Computed values

r2SCAN+U run on VO2 (I4/m), T/K = 300 finished: median free path (heat carriers) = 72 nm, median speed (heat carriers) = 4.2 km/s, median lifetime (heat carriers) = 13 ps